Calculations on potassium calcium iodide (R3c) with DFT (r2SCAN) yield a crystal density of 3.46 g cm⁻³, a signed distance to the hull of all other phases (positive above) of 26 meV per atom and a cohesive energy Ec of 3.12 eV/atom. Measurements on KCaI3 (Cmcm) find a density of 3.81 g/cm³.